FeIr2Pt [I-4m2], (100) surface, 3.8 Å film; DFT (PBEsol); γ_surf: 2.69 J/m^2
corundum-type titanium sesquioxide [R3̄c, no. 167], titanium-site vanadium, on 1 of 16 sublattice sites; DFT (r2SCAN); mean density of states in a window of roughly ±0.4 eV centred on EF: 0.399 states/eV per atom; spin polarisation of the electronic states near the Fermi level: 2.09 %; cell spin magnetic moment: 1.853 μ_B; maximum local spin moment: 1.893 μ_B
MnCo₂Ni₄Pt [Fmm2, no. 42]; MACE-MPA-0 (machine-learned potential); isotropic shear modulus μ (Hill approximation): 85.55 GPa; Young's modulus (Voigt–Reuss–Hill average): 222.8 GPa; maximum phonon frequency at Γ (simulation cell): 283.6 cm^-1; E_mix (ref. MnCo₂Ni₅ and MnCo₂Pt₅, both Fmm2): -11.91 meV atom⁻¹; Poisson's ratio (Voigt–Reuss–Hill average): 0.302; aggregate compressional wave velocity VP: 5.375 km s⁻¹
Ti5Si3 [P63/mcm], In substituting for Si, 1 in 12; r2SCAN+rVV10; mean density of states in a window of roughly ±0.4 eV centred on EF: 0.648 states/eV per atom
YSc4AlN6 [P2/m], neutral Sc vacancy (site 2 of 2), 24-atom cell; DFT (r2SCAN) (remark: doubtful: the moment doesn't fit the electron count, so bands are partly filled on this k-mesh); cell spin magnetic moment: 1.975 μ_B; maximum local spin moment: 0.498 μ_B
D019 Fe₃Ge [P6₃/mmc, no. 194], Pb_Ge defect, on 1 of 6 sublattice sites; PBEsol+DMFT; largest long-lived d-shell local moment in the paramagnetic state: 1.731 μ_B; largest unscreened (instantaneous) d-shell local moment: 2.310 μ_B
HfSnS₃Se [P1̄, no. 2], Cl_S defect (site 1 of 3), on 1 of 12 sublattice sites; r2SCAN+D3(BJ); substitution energy: -0.07 eV
BaPdCuSb2 [P4/nmm], (100) surface, 4.7 Å film; DFT (r2SCAN); work function Φ: 3.48 eV